DFT results

Formula & Case & Method & Remark & Result \\
\hline
the reaction SiH3F* → SiH2F* + H* on Si-terminated Mo3Si(110) & - & rev-vdW-DF2 & not checked against measurements & surface reaction energy ΔE, each adsorbate in its own cell 0.34 eV \\
elementary step NH$_3$* + Cl* → NH$_2$* + HCl* on C49-phase TiSi$_2$(021) with Si termination (axis order a < c < b) & - & r²SCAN+rVV10//rev-vdW-DF2 & not checked against measurements & surface reaction energy ΔE, each adsorbate in its own cell 0.65 eV \\
scission of surface-bound CHC(C)C into surface-bound CCC and CH on Ru(10$\bar{1}$5) & - & RPBE//rev-vdW-DF2 & not checked against measurements & surface reaction energy ΔE, each adsorbate in its own cell -0.79 eV \\
Si0.5Ge0.5(100)-(2×1), with one H on each dimer atom & reaction Ge-H* + SiH2Cl2 → Ge-Cl* + SiH3Cl, 1.22 nm² cell & ωB97M-V//r²SCAN+rVV10 with a CCSD(T) cluster correction & not checked against measurements; one random arrangement of the alloy & energy of the adsorbed products relative to the separated reactants -0.10 eV; reaction energy from the separated reactants to the separated products 0.20 eV; product desorption energy 0.30 eV \\
the reaction Al(Me-amd)(CH3)* → Al(Me-amd)* + CH3* on Al-terminated RuAl(100) & Me-amd: N,N'-dimethylacetamidinate & optB88-vdW//rev-vdW-DF2 & this method puts whole depositions too far uphill & surface reaction energy ΔE, each adsorbate in its own cell 0.35 eV \\
bare molybdenum(110) & reaction HfCp(NMe2)3 → Hf(NMe2)3* + C5H5* (HfCp(NMe2)3 = (cyclopentadienyl)tris(dimethylamido)hafnium), supercell area of 1.12 nm² & rev-vdW-DF2//r²SCAN+rVV10 & not checked against measurements & energy of the adsorbed products relative to the separated reactants -3.46 eV \\
reaction Hf(N(CH3)2)* → Hf* + N(CH3)2* on Si-terminated HfSi(210) (axes b < c < a) & - & r²SCAN+rVV10//rev-vdW-DF2 & this method puts whole depositions too far uphill & surface reaction energy ΔE, each adsorbate in its own cell 1.32 eV \\
bare copper(111) & reaction HfCp(NMe2)3 → Hf(C5H5)(NMe2)2* + NMe2* (HfCp(NMe2)3 = (cyclopentadienyl)tris(dimethylamido)hafnium) at a full inhibitor layer of methanesulfonic acid (bound by MeSO3H → CH3SO3* + ½ H2; 5.4 per nm²), less one molecule per cell,, supercell area of 1.48 nm² & optB88-vdW//r²SCAN+rVV10 & not checked against measurements; the inhibitors move aside, over an unknown barrier; the reference layer relaxed to a lower form & energy of the adsorbed products relative to the separated reactants 0.32 eV \\
the reaction MoOCl4* + SiCl3* → MoOCl3* + SiCl4* on Si-terminated hexagonal MoSi2(10-11) & - & rev-vdW-DF2 & this method puts whole depositions too far uphill & surface reaction energy ΔE, each adsorbate in its own cell -0.03 eV \\
Re(0001) with a terrace F coverage of 3.8 nm⁻² & etch step *ReF2 + *F → ReF3(g) (the Re is an adatom, and takes F from the terrace), cell area 1.05 nm² & r²SCAN+rVV10 & not checked against measurements; the open-shell product is less sure & ΔE$_{rxn}$ (to separated products) 5.17 eV \\
reaction Rh(acac)(CO)2* + H* → Rh(CO)2* + Hacac* on Al/Rh-terminated RhAl(110) & Hacac: acetylacetone (enol), acac: acetylacetonate & rev-vdW-DF2 & this method puts whole depositions too far uphill & surface reaction energy ΔE, each adsorbate in its own cell -0.13 eV \\
NH$_2$/NH-terminated amorphous Si$_3$N$_4$ (4.3 NH$_2$/nm², 4.3 NH/nm²) & reaction [C2H3O2]* + Hf(OtBu)4 → OtBu* + [C2H3O2]Hf(OtBu)3 (Hf(OtBu)4 = tetrakis(tert-butoxo)hafnium) at a full inhibitor layer of acetic acid (bound by AcOH + NH2* → C2H3O2* + NH3; 4.3 per nm²), supercell area of 1.16 nm² & ωB97M-V//r²SCAN+rVV10 & not checked against measurements; its edge-sharing tetrahedra may be unusually reactive; one patch of a glass that a learned potential made; the slab has a lower form & energy of the adsorbed products relative to the separated reactants -0.86 eV; reaction energy from the separated reactants to the separated products -0.11 eV \\
CH$_3$C(CH)CH(a) → CH$_3$CCH(a) + CH(a), NiAl(110), Al/Ni termination & - & rev-vdW-DF2 & not checked against measurements & surface reaction energy ΔE, each adsorbate in its own cell 0.14 eV \\
otherwise H-passivated Si(001)-2×1 surface & reaction AsH2* + H* → AsH* + H2(g) (elimination from an adsorbed fragment; the group's H leaves with the other site's H, and its As atom bonds to that site) at the two atoms of one dimer (Si-AsH2 and Si-H), surface supercell of 2.36 nm² & rev-vdW-DF2//r²SCAN+rVV10 & not checked against measurements & ΔE$_{rxn}$ (separated products) 0.85 eV; surface reaction energy excluding product desorption 0.79 eV; E$_{des}$ of the gaseous product 0.06 eV \\
bare tungsten(110) & reaction MoCl5 → MoCl4* + Cl* at a full inhibitor layer of diethyl disulfide (bound by Et2S2 → 2 C2H5S*; 2.7 per nm²), less one molecule per cell,, supercell area of 1.48 nm² & optB88-vdW//r²SCAN+rVV10 & not checked against measurements; the inhibitors move aside, over an unknown barrier & energy of the adsorbed products relative to the separated reactants -5.64 eV \\
amorphous HfO$_2$ with 6.7×10¹⁴ OH/cm² & reaction O-H* + Hf(NMe2)4 → O-Hf(NMe2)3* + HNMe2 (Hf(NMe2)4 = tetrakis(dimethylamido)hafnium) at a full inhibitor layer of butanethiol (bound by BuSH + OH* → C4H9S* + H2O; 3.3 per nm²), less one molecule per cell,, supercell area of 1.19 nm² & r²SCAN+rVV10 & not checked against measurements; one patch of a glass that a learned potential made & energy of the adsorbed products relative to the separated reactants -1.95 eV \\
decomposition of surface-bound SiH$_2$I to SiHI* and H* on Ru/Si-terminated CsCl-type RuSi (110) & - & RPBE//rev-vdW-DF2 & not checked against measurements & surface reaction energy ΔE, each adsorbate in its own cell 0.17 eV \\
clean AlN(10$\bar{1}$0) surface & etch step COF2(g) → COF (on 1 Al and 1 N) + F (on 1 Al) (COF2 breaking its C-F bond), in-plane cell area of 0.93 nm² & HSE06-D3(BJ)//r²SCAN+rVV10 & not checked against measurements & E(product) − E(separated reactants) -5.04 eV \\
O-terminated TiN(111) with 1 ML O on the sites of the next N layer and H on 1/3 of the O atoms & reaction O-H* + Mo(MeCp)(CO)2(NO) → O-Mo(CO)2(NO)* + MeCpH (Mo(MeCp)(CO)2(NO) = dicarbonyl(methylcyclopentadienyl)(nitrosyl)molybdenum), supercell area of 0.93 nm² & optB88-vdW//r²SCAN+rVV10 & not checked against measurements & reaction energy from the separated reactants to the separated products -0.38 eV \\
NO* → N* + O* on Ni/Si-terminated NiSi(111) & - & rev-vdW-DF2 & not checked against measurements & surface reaction energy ΔE, each adsorbate in its own cell -2.54 eV \\
elementary step RhCl(PF₃)₂* + B* → Rh(PF₃)₂* + BCl* on Rh(111) & - & optB88-vdW//rev-vdW-DF2 & this method puts whole depositions too far uphill & surface reaction energy ΔE, each adsorbate in its own cell -0.35 eV \\
amorphous SiO$_2$ network & reaction Si-O + NH3 → Si-NH2 + H-O of one molecule with one Si-O bond, one representative site, d(Si–O) = 1.61 Å, ∠Si–O–Si = 158°, attacked Si bound to 4 O, leaving O to 2 Si & r²SCAN on r²SCAN+rVV10 geometries & the same calculation in r2SCAN+rVV10 missed its lab check on reaction energies; a learned potential made the glass & E(product) − E(empty glass) − E(free molecule) 1.19 eV \\
the reaction CHNH2* → CNH2* + H* on Si-terminated CoSi2(111) & - & r²SCAN+rVV10//rev-vdW-DF2 & not checked against measurements & surface reaction energy ΔE, each adsorbate in its own cell -0.05 eV \\
otherwise clean Si(001)-2×1, with one Sn atom just under the site & reaction H* + H* → H2(g) (recombinative desorption) at neighbouring atoms of two dimers in one row (Si-H and Si-H), 2.36 nm² cell & r²SCAN+rVV10 & not checked against measurements & ΔE$_{rxn}$ (separated products) 1.84 eV; surface reaction energy excluding product desorption 1.78 eV; E$_{des}$ of the gaseous product 0.07 eV \\